Simulation summary

Crystal; Symmetry; Case; Theory; Remark; Result
gas-phase electron-impact dissociative ionization Si₂H₅Cl + e⁻ → H⁺ + SiH₃SiHCl + 2e⁻; -; parent molecule: chlorodisilane; CCSD(T)//ωB97X-D3(BJ); not checked against measurements; Eth (thermochemical, 0 K) 17.37 eV
α-cristobalite SiO2(101) with 4.9 single silanols per nm²; -; "Cl atom (in Cl3H2HfO3Sn; bonded to Hf; accepting an H bond from O; one of 3 alike) of the adsorbed product of the step Sn-O-H* + HfCl4 → Sn-O-HfCl3* + HCl (earlier: SnCl4 binds at O-H and loses Cl as HCl, then H2O replaces the grafted group's Cl with OH, releasing HCl (three times)), coverage 0.61 per nm²"; PBEsol ΔSCF on r²SCAN+rVV10 geometries; "its lab check passed, but had no case like this; the product may have lower forms"; binding energy Eb of the chlorine 2p3/2 level with respect to the vacuum level of the surface without adsorbates (calibrated to one measured line) 204.85 eV
baddeleyite-type HfO₂; -; Nb incorporated on the Hf sublattice, charge -1, spin 1, about C1 symmetry, nucleus: Nb with 7 O at 2.11 to 2.28 Å, part of the defect and with the most spin; r²SCAN on HSE06 geometries; "transition-metal guests' couplings missed their lab check; much of the isotropic part may be the PAW potential's error; the PAW potential put a test molecule's isotropic part far off; the orbital term is left out, and may be large; in a test radical the isotropic part was over 25% off the all-electron value"; isotropic hyperfine parameter a(⁹³Nb) -248 MHz
the reaction Ru(C2H5)Cp(CO)* → Ru(C2H5)(Cp)* + CO* on Ru(10-11); -; -; RPBE//rev-vdW-DF2; "this method puts whole depositions too far uphill; a bond is so stretched that an adsorbate may be little more than its pieces"; reaction energy at infinite separation of the adsorbed species 0.17 eV
substitutional Sn on the W site next to S vacancy in freestanding 2H-WS₂ monolayer; -; -; DFT-HSE06; not checked against measurements; formation energy when neutral (from α-Sn, bcc W and α-S) 7.53 eV
intermediate minimum on the potential energy surface for the gas-phase ligand exchange Rh(CH₂CHCH₂)(CO)₂ + Si₂H₆ → RhH(CO)₂ + CH₂CHCH₂SiH₂SiH₃; -; S = 0, has the new Rh–H bond and the Rh–C bond to be cleaved, lacks the other reacting bonds; ωB97M-V//ωB97X-D3(BJ); not checked against measurements; H_rel (298 K, separated reactants as zero) -24.9 kJ/mol
intermediate minimum on the potential energy surface for the gas-phase ligand exchange MoI₄ + BH₃ → MoHI₃ + BH₂I; -; on the triplet surface, with both reactant-side and product-side bonds; ωB97X-V; -; "d(Mo–I) for the bond broken by the reaction 2.93 Å; Mayer bond order of the Mo–I bond broken in the reaction 0.50; d(B–H) for the bond broken by the reaction 1.28 Å; Mayer bond order of the B–H bond broken in the reaction 0.67; separation of the molybdenum and hydrogen atoms between which the reaction forms a bond 1.92 Å; Mayer bond order (MBO) of the Mo–H bond created during the reaction 0.28"
interstitial O in amorphous InGaZnO4; -; at a site where it rests at charge 0 as a peroxide ion, with O bonded to In at 2.12 Å, In at 2.16 Å, and O bonded to In at 2.11 Å; HSE06 (relaxed in HSE06); "a learned potential made the glass; not checked against measurements, and a related check on crystals missed; the RPA puts such levels lower in energy; one site in one model"; (0/2-) charge transition level below the CBM 1.11 eV
loss of Cl⁻ from ZnCl₂(OH₂) on gas-phase electron attachment to leave neutral ZnCl(OH₂); -; -; ωB97M-V//ωB97X-D3(BJ); not checked against measurements; Eth (thermochemical, 0 K) 0.99 eV
initially bare W(110), after adsorbing 4.7 Cl per nm²; -; 0.85 nm² cell; r²SCAN+rVV10; from a provisional projection; "mean Cl-W ICOHP for added Cl bonded to 3 W -2.21 eV; mean Cl-W bond order (ICOBI) for added Cl bonded to 3 W 0.31"
gaseous Mo(CO)3(PMe3); -; name: tricarbonyl(trimethylphosphine)molybdenum; binary-encounter-Bethe (BEB) theory on Hartree-Fock orbitals with an ωB97M-V threshold; "not checked against measurements; Hartree-Fock's electronic state may differ from DFT's"; "maximum total ionisation cross section by electron impact 25.7 Å²; electron energy at which the ionization cross section peaks 78 eV"
bare Co(0001); -; "reaction Ru(tmm)(CO)3 → C7H5O3Ru* + H* (by C-H scission; Ru(tmm)(CO)3 = tricarbonyl(trimethylenemethane)ruthenium) at a full inhibitor layer of acetic acid (bound by AcOH → C2H3O2* + ½ H2; 6.8 per nm²), less one molecule per cell,, 1.47 nm² cell"; r²SCAN+rVV10; "an unconfirmed saddle; the inhibitors move aside, over an unknown barrier"; "Bader charge of the reacting C atom at the transition state -0.44 e; Bader charge of the reacting H atom at the transition state -0.09 e"
beta-Si3N4; P63/m; Sb on Si's site, charge +1, no free-carrier scattering, 1e20 defects/cm³, 300 K, relaxation-time approximation; HSE06 (partly with r²SCAN force constants) + T-matrix and Boltzmann transport; "the same calculation in r2SCAN missed its lab check on dopants that give free carriers; the defect's scattering is probably a little low; may not be converged in the phonon mesh; this method makes the pure crystal's conductivity far too high"; "frequency at which the cumulative κL reaches 50% of its total 3.1 THz; phonon mean free path Λ corresponding to a normalized cumulative thermal conductivity of 50% 140 nm"
HI adsorbed on the mixed aluminum/nickel-terminated (110) face of NiAl already covered with 4.3 iodine atoms per square nanometer; -; surface cell area 0.94 nm²; rev-vdW-DF2; -; "sum of net atomic Bader charges over the adsorbate -0.03 e; adsorption-induced work function shift Δφ 0.07 eV; largest harmonic frequency of the adsorbed species 2065 1/cm"
H₃O⁺-mediated Si–O bond hydrolysis in SiF₃–OSi(OH)₂F (SiO₂ cluster model) in aqueous solution; -; 3 additional explicit water molecules, 1 M etchant, associative mechanism; PBE0-D3(BJ)/SMD//B3LYP-D4; "this method missed its lab check; in ωB97M-V/SMD it lies below a neighboring minimum, so is no barrier from that side; probably too high, as the hydronium must stay beside the bond"; Gibbs free energy of TS3 (H transfer) relative to the separated reactants at 25 °C 62.2 kJ/mol
Si at the Σ11 (113)[1-10] symmetric tilt grain boundary in fcc Cu; -; substituting for Cu, 1.18 solute atoms per nm²; DFT-r2SCAN; -; "minimum Si-Cu internuclear distance 2.36 Å; Bader-analysis charge state of the silicon solute (negative = electrons gained) 0.13 e; Δδn (normal expansion, relative to clean GB) 0.02 Å"
reaction MoO2Br2* + Si* → MoO2Br* + SiBr* on Si-terminated hexagonal MoSi2(10-11); -; -; harmonic transition-state theory on RPBE//rev-vdW-DF2; -; "log10 of the forward rate constant in site⁻¹ s⁻¹ at 200 °C and unit coverages 3.0; log10 of the forward rate constant in site⁻¹ s⁻¹ at 300 °C and unit coverages 4.6; log10 of the forward rate constant in site⁻¹ s⁻¹ at 400 °C and unit coverages 5.8; common logarithm of the rate constant of the back reaction in s⁻¹ per site, at 300 °C and unit coverages 0.5"
RuSi; Pm-3m; free-standing 1.77 nm thick (111) film, 21 atomic layers, both faces Si-terminated, 300 K, current along [10-1]; PBEsol on rescaled r²SCAN geometries; not checked against measurements; "ballistic conductance per unit width G/W 9.96 G₀/nm; ballistic electrical conductance divided by cross-section area 0.438 ×10¹⁵ S/m²; Sharvin conductance per unit area relative to the bulk value 0.969; bulk-normalized conductivity (CRTA, same τ as bulk) 0.747"
Si vacancy in the terminating Si layer of C49 TiSi₂(021); -; unreconstructed; RPBE; "not checked against measurements; another, rearranged cut of this plane is lower; this ideal face wouldn't be stable in equilibrium"; effective formation energy at 300 °C relative to the stoichiometric bulk crystal 0.30 eV
amorphous ternary oxide containing indium and gallium in a mole ratio of 2 to 1; -; "H atom (neighbours In at 1.89 Å (which has 5 O), In at 1.96 Å (5 O); nearest O at 2.48 and 2.60 Å) at an O vacancy holding two H (charge +2; as one H on metal and a hydroxyl; the missing O was bonded to 3 In and 1 Ga; nearest metals In at 2.1 Å, Ga at 2.1 Å, In at 2.4 Å, In at 2.6 Å and In at 3.3 Å)"; HSE06 on r²SCAN geometries; "such values missed their lab check, which had only other elements; a learned potential made the glass"; "electric quadrupole coupling constant C_Q of the ²H nucleus 0.040 MHz; ηQ 0.83"
inner-sphere complex formation in water ([CeCl(H₂O)₇]³⁺ + Cl⁻ ⇌ [CeCl₂(H₂O)₆]²⁺ + H₂O); -; -; ωB97M-V/C-PCM//B3LYP-D4 with no outer waters; the same calculation in ωB97M-V/SMD missed its lab check; common logarithm of the equilibrium binding constant at 25 °C 14.0
R-stacked bilayer of trigonal prismatic MoS₂ with the top-layer anions directly above the bottom-layer metal atoms; -; under +1% biaxial strain, stacking listed bottom to top, anions in uppercase; optB86b-vdW; not checked against measurements; "electrostatic potential difference (vacuum above minus vacuum below) -62.7 mV; rigid-layer shear mode frequency 22.4 1/cm; rigid-layer breathing mode frequency 36.8 1/cm; splitting between the two highest valence bands at K 68 meV; interlayer electrostatic potential difference (top minus bottom, averaged over each layer's atoms) -61.2 mV"
Ce-substituted Pca2₁ HfO₂, 6.25% of cation sites; -; (111) film, equibiaxial strain 0%, one SQS realization (Hf₃₀Ce₂O₆₄), lowest unconstrained path found for polarization switching in 32 f.u.; HSE06 on r²SCAN+rVV10 geometries; -; calculated E_gap (at the transition state) 3.9 eV
isolated system of one neutral cobalt atom and one neutral lutetium atom; -; lowest-energy spin-unrestricted solution found; scalar-relativistic MP2; unlike r2SCAN's; "N↑ − N↓ at 0.3 Å separation 2; N↑ − N↓ at 2 Å separation 0.00"